First-principles data

crystal  space group  system  functional  result
monoclinic Ir7NiSn4  #12  -  DFT-HSE06  calculated band gap E_g 0.00 eV
(100) tetragonal FePd3 surface  #139  3.8 Å thick  BLYP  net spin moment 1.09 μB/atom